Calculated properties

Calculations on the reaction TaCl5 → TaCl4* + Cl* at a full inhibitor layer of aniline (bound by aniline → C6H6N* + ½ H2; 2.7 per nm²) on clean W(110) (1.48 nm² supercell) with optB88-vdW//r2SCAN+rVV10 (remark: not checked against measurements; an unconfirmed saddle) yield a transition-state energy (relative to the separated reactants) of -1.10 eV, an activation barrier (from the adsorbed state) of 0.14 eV and a shift of the transition-state energy by the inhibitor (inhibited less uninhibited surface, each at its best site) of 2.73 eV.
With transition-state theory on rev-vdW-DF2//r2SCAN+rVV10, we obtain for MoO2Cl2 adsorbed on a full inhibitor layer of butanoic acid (bound by nPrCOOH → C4H7O2* + ½ H2; 5.6 per nm²), less one molecule per cell, on clean TiN(100) surface (in-plane cell area 1.78 nm², pressure of the gas 10 Pa) (remark: not checked against measurements; it binds more strongly between the inhibitors; the adsorbed precursor is ionized, so this holds only at about one per cell; with estimated vibrations) a log10 of the equilibrium fractional coverage by the intact molecule, ignoring reactions (400 °C) of -8.7.
With transition-state theory on rev-vdW-DF2//r2SCAN+rVV10, we obtain for the reaction O-H* + HfCpCl3 → O-HfCl3* + CpH (HfCpCl3 = trichloro(cyclopentadienyl)hafnium) on model Ru native oxide: disordered RuO₂ overlayer on Ru(0001), 3.8 OH per nm² (in-plane cell area 1.57 nm², pressure of the gas 10 Pa) (remark: this method missed its lab check on sticking probabilities; a structure isn't fully relaxed; includes a change of the surface's moments; its electronic state is in doubt; one patch of a glass that a learned potential made) a log10 of the net rate per site in s⁻¹, ignoring competing reactions (150 °C) of 2.8, a log10 of the net rate per site in s⁻¹, ignoring competing reactions (250 °C) of 3.8, a log10 of the net rate per site in s⁻¹, ignoring competing reactions (350 °C) of 3.2 and a log10 of the net rate per site in s⁻¹, ignoring competing reactions (450 °C) of 2.6.
With transition-state theory on ωB97M-V//r2SCAN+rVV10, we obtain for the reaction butanal → butanal* (bound by its C and its O, with one of the surface's OH pulled off it and onto the C in the product's settled form) on non-crystalline Al₂O₃ with 7.2 surface OH groups per square nanometer (in-plane cell area 1.11 nm², pressure of the gas 10 Pa) (remark: r2SCAN+rVV10 missed its lab check on sticking probabilities; includes a surface proton's move; one patch of a glass that a learned potential made; the slab has a lower form) a Arrhenius activation energy of the reaction from the adsorbed state (250 °C) of 1.55 eV, a log10 of the rate constant of the reaction from the adsorbed state in s⁻¹ (250 °C) of -3.3 and a log10 of the forward rate per site in s⁻¹, ignoring the reverse reaction (250 °C) of -6.4.
Calculations on the reaction MoCl5 → MoCl4* + Cl* at a full inhibitor layer of aniline (bound by aniline → C6H6N* + ½ H2; 2.4 per nm²), less one molecule per cell, on clean Ta(110) (1.23 nm² supercell) with r2SCAN+rVV10 yield a reacting Mo-Cl distance at the transition state of 3.21 Å, a reacting Mo-Ta distance at the transition state of 3.19 Å and a reacting Cl-Ta distance at the transition state of 3.59 Å.
Calculations on the reaction F* + HfCl4 → Cl* + HfFCl3 on non-crystalline HfO₂ with an areal fluorine density of 6.7 atoms nm⁻² (1.19 nm² supercell) with optB88-vdW//r2SCAN+rVV10 (remark: r2SCAN+rVV10 missed its lab check on barriers; one patch of a glass that a learned potential made; the saddle may be that of another motion; the slab has a lower form) yield a transition-state energy (relative to the separated reactants) of -1.03 eV.
Calculations on bis(1-dimethylamino-2-propoxo)nickel adsorbed on a-Si₃N₄ with an areal density of 4.3 per nm² for NH₂ and 4.3 per nm² for NH (2.33 nm² supercell) with transition-state theory on r2SCAN+rVV10 (remark: not checked against measurements; a lower, reacted state exists; one patch of a glass that a learned potential made; the slab has a lower form) yield a Arrhenius activation energy of molecular desorption (250 °C) of 1.08 eV, a log10 of the prefactor of molecular desorption in s⁻¹ (250 °C) of 18.7, a log10 of the rate constant of molecular desorption in s⁻¹ (150 °C) of 5.8, a log10 of the rate constant of molecular desorption in s⁻¹ (250 °C) of 8.3, a log10 of the rate constant of molecular desorption in s⁻¹ (350 °C) of 9.9 and a log10 of the rate constant of molecular desorption in s⁻¹ (450 °C) of 11.1.
Calculations on (cyclopentadienyl)trimethoxohafnium adsorbed on a full inhibitor layer of aniline (bound by aniline → C6H6N* + ½ H2; 5.4 per nm²), less one molecule per cell, on clean Cu(111) (1.48 nm² supercell) with optB88-vdW//r2SCAN+rVV10 (remark: not checked against measurements) yield a molecular adsorption energy (negative if bound) of -0.73 eV.
Calculations on bis(ethylcyclopentadienyl)ruthenium adsorbed on a full inhibitor layer of butanethiol (bound by BuSH → C4H9S* + ½ H2; 5.7 per nm²), less one molecule per cell, on (0001) face of ruthenium with atomic oxygen adsorbed in one of every four hcp hollows (2×2 periodicity) (in-plane cell area 1.76 nm², pressure of the gas 10 Pa) with transition-state theory on rev-vdW-DF2//r2SCAN+rVV10 (remark: not checked against measurements; the reference layer relaxed to a lower form; with estimated vibrations) yield a log10 of the equilibrium fractional coverage by the intact molecule, ignoring reactions (250 °C) of -9.9.
Calculations on the reaction AlH3(NMe3) → AlH3* + NMe3 (AlH3(NMe3) = trihydrido(trimethylamine)aluminium) at a full inhibitor layer of (dimethylamino)trimethylsilane (bound by SiMe3(NMe2) + H* → SiC3H9* + C2H7N; 2.8 per nm²), less one molecule per cell, on non-crystalline SiO₂ with 4.1 surface OH groups per square nanometer (1.45 nm² supercell) with HSE06-D3(BJ)//r2SCAN+rVV10 (remark: not checked against measurements; one patch of a glass that a learned potential made; the slab has a lower form) yield a reaction energy (from the separated reactants to the separated products) of 0.46 eV.
With transition-state theory on r2SCAN+rVV10, we obtain for the reaction CoCp(CO)2 → C7H4CoO2* + H* (by C-H scission; CoCp(CO)2 = dicarbonyl(cyclopentadienyl)cobalt) on clean Mo(110) (in-plane cell area 1.12 nm², pressure of the gas 10 Pa) (remark: this method missed its lab check on sticking probabilities; a structure isn't fully relaxed; assumes that the H is carried off; the adsorbed molecule has a nearly broken bond; with estimated vibrations) a log10 of the net rate per site in s⁻¹, ignoring competing reactions (150 °C) of 4.2, a log10 of the net rate per site in s⁻¹, ignoring competing reactions (250 °C) of 4.2, a log10 of the net rate per site in s⁻¹, ignoring competing reactions (350 °C) of 4.2 and a log10 of the net rate per site in s⁻¹, ignoring competing reactions (450 °C) of 4.2.
With transition-state theory on r2SCAN+rVV10, we obtain for the reaction Ru(EtCp)* + H2 → RuH(EtCp)* + H* (with that H on an atom that held the fragment) on amorphous TiO₂ with adsorbed O-Ru(EtCp)* (OH density 4.1 per nm²) from the reaction of Ru(EtCp)(NC4H4) with O-H* that releases pyrrole (C4H4NH) (in-plane cell area 1.46 nm², pressure of the gas 10 Pa) (remark: not checked against measurements; one patch of a glass that a learned potential made; with estimated vibrations) a log10 of the prefactor of the reaction from the adsorbed state in s⁻¹ (250 °C) of 14.5 and a log10 of the rate constant of the reaction from the adsorbed state in s⁻¹ (250 °C) of 1.8.